a mean-field microkinetic model on r2SCAN+rVV10//rev-vdW-DF2 (worse than guessing on published processes) gives AB-type thermal ALD of Rh on Rh(100) (A = Rh(C2H4)2Cp, B = H₂) (doses: 10 Pa for 2 s then 100 Pa for 10 s, with 5 s purges) (remark: this model missed its lab check; the precursor already loosens a ligand as it lands; the model has no sink for the precursor's carbon, so any that stays limits growth; no sign that the precursor is stable) a highest temperature of the ALD window, scanned from 50 to 400 °C of 400 °C.